First-principles data

| Compound | Symmetry | Method | Remark | Result |
|---|---|---|---|---|
| orthorhombic YIrAl | Pnma | Ziman's formula (on r2SCAN's electron-phonon coupling, with PBEsol's spin-orbit correction) | - | d ln ρe-ph/dT at room temperature (r2SCAN, SOC-corrected where applicable) 0.358 % per K |
| cubic TaPd3 | Pm-3m | r²SCAN | the magnetic order is undecided | net spin moment 0.23 μB per atom |
| monoclinic CaLaCrTiO6 | Pc | r2SCAN+U | - | computed energy gap 2.40 eV |
| rhombohedral Ra3Y4O9 | R32 | r²SCAN | - | density 6.98 g/cc; formation energy ΔEcp relative to the most competing phases -19 meV/atom; cohesive energy per atom 6.30 eV per atom |
| monoclinic YSb3S6 | P21/m | strained cells' stresses (r2SCAN+rVV10) | - | longitudinal modulus used as AMSET input 62 GPa |
| perovskite calcium hafnium oxide | - | a learned potential, at 300 K with vibrations, on a structure that the potential relaxed and DFT didn't | - | vibrationally corrected equilibrium volume at room temperature (machine learning interatomic potential) 12.78 Å^3/atom |
| SrIn2N2 | R-3m | r²SCAN | - | net spin moment 0.00 μB per atom |
| rhombohedral Sc2BiSe | R-3m | r2SCAN, from the optical spectrum | - | ħω_p (Drude) 3.64 eV |
| hexagonal SrNi3S3 | P63/m | r2SCAN+rVV10 | - | modulus of rigidity 34 GPa; Young modulus 89 GPa |
| orthorhombic CuMg2O3 | Immm | r2SCAN+U with the gap of HSE06, with independent particles | - | k (film, λ = 248 nm) 0.55; film RI at 248 nm 1.32 |
| tetragonal ordered Ba1.5Sr0.5LuBiO6 | P-4m2 | r²SCAN | - | density 7.89 g/cc; formation energy ΔEcp relative to the most competing phases 22 meV/atom; cohesive energy per atom 5.41 eV per atom |
| tetragonal Bi2OSe2 | P4/nmm | derived from AMSET without the carriers' screening of phonons (r2SCAN's bands fitted to HSE06's, with spin-orbit coupling), and from the phonons' Boltzmann equation (r2SCAN+rVV10) | - | figure of merit zT at room temperature and optimal hole doping, with κl from first principles 0.207 |